First-principles data

With HISS, we obtain for a Si vacancy near the SiO$_2$/relaxed Si$_{0.25}$Ge$_{0.75}$(001) interface (1.0 Å into the Si0.25Ge0.75 from interface 1, at a site bonded to 1 Ge + 1 O + 2 Si) (remark: one site in one model; one charge is only metastable; a nearby site is lower; a lower state of another sort isn't counted; includes a wider rearrangement of the stack; its rebonding leaves an atom further out short of a bond; the same calculation in HSE06 missed its lab check) a Fermi level position above the Si$_{0.25}$Ge$_{0.75}$ VBM where the stable charge state changes between +1 and 0 of -0.14 eV.